Computed values

formula, symmetry, theory, remark, result, experimental value
hexagonal As1 Co1 Ru1, "P-62m, hexagonal", r2SCAN, -, largest atomic magnetic moment 1.19 μB; spontaneous magnetization 0.52 T; magnitude of the spin polarization at the Fermi level 2 %; E(lowest non-FM order) − E(FM) 26 meV per magnetic atom, -
trigonal Hf3 Sc14 Zn31, "P3m1, trigonal", r2SCAN, the magnetic order is undecided, largest atomic magnetic moment 0.13 μB; spontaneous magnetization 0.02 T; magnitude of the spin polarization at the Fermi level 1 %, -
trigonal Ge1 Ni1 O6 Te1, "P312, trigonal", HSE06, -, largest atomic magnetic moment 1.77 μB; spontaneous magnetization 0.00 T; E(lowest non-FM order) − E(FM) -5 meV per magnetic atom, -
inverse Heusler Fe2CoGa, -, r2SCAN, -, largest atomic magnetic moment 2.79 μB; spontaneous magnetization 1.59 T; magnitude of the spin polarization at the Fermi level 51 %; E(lowest non-FM order) − E(FM) 104 meV per magnetic atom, "Fe2CoGa (L2_1, Fm-3m): saturation moment per atom 1.27 μB"